Simulation summary

* cubic antiperovskite Li3HS: DFT (PBE) computed band gap 4.14 eV
* RbGd2F7 in Cmmm: DFT (PBE) computed band gap 4.57 eV